{"compound": "hcp Co", "system": "Au_{Co} defect, 1 in every 36 substituted", "method": "GGA-PBEsol", "density of states within about 0.4 eV of the Fermi level [states/eV per atom]": 0.945, "spin polarisation near the Fermi level [%]": -53.64, "net spin moment of the cell [μB]": 56.31, "largest spin moment on one atom [μB]": 1.685}
{"compound": "Ge2 Nb1 Si2 Ti3", "space_group": "Pmmm", "method": "SCAN", "density of states within about 0.4 eV of the Fermi level [states/eV per atom]": 0.524}
{"compound": "As2 Zr1", "space_group": "Pnma", "system": "Va_{Zr} (q = 0) defect, 24-atom supercell", "method": "r²SCAN", "density of states within about 0.4 eV of the Fermi level [states/eV per atom]": 0.302}
{"compound": "Ta3AlC2 MAX phase", "system": "C_{Al} (q = 0) defect, 48-atom supercell", "method": "r²SCAN", "density of states within about 0.4 eV of the Fermi level [states/eV per atom]": 0.227}
{"compound": "C1 Ge2 Si1", "space_group": "P3m1", "system": "Va_{Ge} (q = 0) defect (next to 3 Ge and 1 Si), 32-atom supercell", "method": "GGA-PBE", "density of states within about 0.4 eV of the Fermi level [states/eV per atom]": 0.147}
{"compound": "Pd2Si", "space_group": "P31m", "system": "neutral Pd vacancy (4-fold site), 27-atom cell", "method": "r2SCAN+rVV10", "density of states within about 0.4 eV of the Fermi level [states/eV per atom]": 0.209}
{"compound": "Hf2 N6 Nb3 W1", "space_group": "P3m1", "system": "Va_{W} (q = 0) defect, 48-atom supercell", "method": "r2SCAN+D3(BJ)", "density of states within about 0.4 eV of the Fermi level [states/eV per atom]": 0.300}
{"compound": "Ga4C", "space_group": "R-3m", "method": "r²SCAN", "density of states within about 0.4 eV of the Fermi level [states/eV per atom]": 0.250}
{"compound": "Sr3NbTi2O9", "space_group": "P4/mmm", "method": "GGA-PBE", "density of states within about 0.4 eV of the Fermi level [states/eV per atom]": 0.182}
{"compound": "TaMoTe4", "space_group": "P-6m2", "system": "neutral Mo-on-Te antisite (next to 3 Mo), 24-atom cell", "method": "GGA-PBE", "density of states within about 0.4 eV of the Fermi level [states/eV per atom]": 0.592}
{"compound": "WMoN2", "space_group": "P3m1", "system": "S substituting for N (site 1 of 8), 12.5% S", "method": "WC", "density of states within about 0.4 eV of the Fermi level [states/eV per atom]": 0.472}
{"compound": "Nb1 S4 W1", "space_group": "P-6m2", "system": "Ta_{W} defect, 1 in every 4 substituted", "method": "rev-vdW-DF2", "remark": "doubtful", "density of states within about 0.4 eV of the Fermi level [states/eV per atom]": 0.472}